DFT results

Within RPBE//rev-vdW-DF2, Ru(OH)_ads → Ru_ads + OH_ads on ruthenium (10-11) is found to have a forward barrier E_a,fwd, referenced to the adsorbed reactant of 1.00 eV.

The reaction O-[C6H11]* + Hf(NMe2)4 → O-Hf(NMe2)3* + [C6H11]NMe2 (Hf(NMe2)4 = tetrakis(dimethylamido)hafnium) at a full inhibitor layer of 3-hexyne (bound by hexyne + H* → C6H11*; 2.5 per nm²), less one molecule per cell, on amorphous HfO2 surface with an OH density of 6.7 nm⁻² (cell footprint 1.19 nm², gas pressure set to 10 Pa) was studied in transition-state theory on ωB97M-V//r2SCAN+rVV10 (remark: not checked against measurements; an unconfirmed saddle; one patch of a glass that a learned potential made; the separated products may be too high; with estimated vibrations), where its log10 of the site-normalised net rate (s⁻¹) at 150 °C, parallel reactions not considered equals -6.9, its log10 of the site-normalised net rate (s⁻¹) at 250 °C, parallel reactions not considered equals -6.9 and its log10 of the site-normalised net rate (s⁻¹) at 350 °C, parallel reactions not considered equals -7.0.